Formula	Case	Method	Remark	Mean ICOHP of the intact back bonds to Ag before the modification (lifted surface Ag bonded to 2 S of the added atoms) [eV]	Mean ICOHP of the intact back bonds to Ag after the modification (lifted surface Ag bonded to 2 S of the added atoms) [eV]
initially bare Ag(111), after adsorbing 6.9 S per nm²	0.86 nm² cell	r2SCAN+rVV10	a rebuilt layer, which a real surface needn't reach; from a provisional projection	-0.67	-0.34